crystal  symmetry  functional  result
Pd4Hg3Te2  P-4m2  r2SCAN+rVV10  crystallographic density Dx 10.50 g/cc; atomisation energy per atom 2.93 eV per atom; D(EF) 0.47 per eV per atom
monoclinic CoFe3In4O12  P2_1/m, #11  r2SCAN+U  crystallographic density Dx 6.20 g/cc; energy relative to the most stable decomposition products 33 meV per atom